Crystal; Symmetry; Functional; N(EF) [per eV per atom]
Sc2Fe3Pt intermetallic; P63/mmc; r²SCAN; 0.61
manganese aluminum telluride (MnAlTe4); P2/m; r2SCAN+rVV10; 0.44
zirconium bismuth antimonide (Zr2BiSb2); P4/mbm; r²SCAN; 0.48
CoLaGeSi; P21/m; r²SCAN; 0.44
MgCu5Al2; I41/amd; r²SCAN; 0.23
gray As; R-3m; r2SCAN+rVV10; 0.090
Nb3Mn8Fe intermetallic; P3m1; r²SCAN; 0.65
Na5Co2S5; I4mm; r²SCAN; 0.19
zirconium cobalt silicide (Zr2Co2Si); Cmmm; r²SCAN; 0.75
HfZrCN; R3m; r²SCAN; 0.23
AuGaSn intermetallic; F-43m; r²SCAN; 0.30
Sc2RuPt intermetallic; P4/mmm; r²SCAN; 0.27
Ru4ZnAl5 intermetallic; P4/mmm; r²SCAN; 0.58
Sc7Pd2TeSe; Imm2; r²SCAN; 0.84
Y6Co2Ge; Immm; r²SCAN; 0.68
Ni3Cu2 intermetallic; R-3m; r²SCAN; 1.05